Calculated properties

Q: What does DFT-r2SCAN give for an O atom (bonded to 1 In and 2 Zn; 3.90 Å from the defect) at an O vacancy (charge +2; the missing O was bonded to 3 In and 1 Zn; nearest metals In at 2.3 Å, Zn at 2.4 Å, In at 2.7 Å, In at 2.8 Å and In at 3.0 Å) in In-Zn-O in the amorphous phase (In:Zn at. ratio 2:1) (remark: such values missed their lab check; a learned potential made the glass; includes a lasting rearrangement of the glass; the sign means little, as η is near 1)?
A: The C_Q(¹⁷O) is 2.21 MHz and the asymmetry parameter η of the electric field gradient tensor is 0.90.